Computed values

formula, theory, remark, result
monoclinic YTaO4 (001) contacted by hexagonal Zr5Ge3 (10-10), r2SCAN+rVV10 with HSE06 band edges, this method failed a lab check: a barrier's change between two metals on one substrate, electron barrier 1.12 eV; hole barrier 4.51 eV
cubic Sr3BiN (100)/HfO2 (010) [Pbca] interface, r2SCAN+rVV10 with HSE06 band edges, -, valence offset (film less substrate) 3.96 eV; conduction offset (film less substrate) -1.32 eV
rhombohedral Al2O3 (01-12) grown on rhombohedral ScBO3 (10-11), r2SCAN+rVV10, -, work of separation 1.58 J/m²; shortest distance across 1.86 Å; interface dipole 0.12 eV
interface between Pd (001) and Mg-terminated cubic perovskite-type KMgF3 (001), r2SCAN+rVV10 with HSE06 band edges, -, electron barrier 4.98 eV
orthorhombic ZrSi (010) grown on orthorhombic NiSi (001), r2SCAN+rVV10, -, work of separation 2.80 J/m²; shortest distance across 2.24 Å; contact potential -0.02 eV
hexagonal Si3N4 (10-10) contacted by cubic NbN (100), r2SCAN+rVV10 with HSE06 band edges, this method failed a lab check: a barrier's change between two metals on one substrate, electron barrier 3.54 eV; hole barrier 2.25 eV
tetragonal CoSn2 (100) grown on 6H SiC (0001)B, r2SCAN+rVV10, this method failed a lab check: work of separation, work of separation 2.61 J/m²
cubic BaZrO3 (100) grown on cubic Ag (100), r2SCAN+rVV10, this method missed its lab check, static permittivity of the film's bulk crystal along the normal 50.1; electronic permittivity of the film's bulk crystal along the normal 4.51
Sr in the Mo matrix (T = 800 K), DFT (r2SCAN), -, free energy of segregation to grain boundaries -2.243 eV; segregation energy at the deepest site -2.639 eV; volume added per dissolved atom 9.227 Å³
MoTeS on phosphorene, r2SCAN+rVV10 with HSE06 band edges, this method failed a lab check: barrier for holes, hole barrier from the lower sheet into the upper 0.806 eV
interface between Zn (0001) and C (001) (diamond type), r2SCAN+rVV10, -, spacing 2.01 Å
cubic Cr (100) grown on tetragonal KN3 (001), r2SCAN+rVV10, -, shortest distance across 1.96 Å; interface dipole 0.05 eV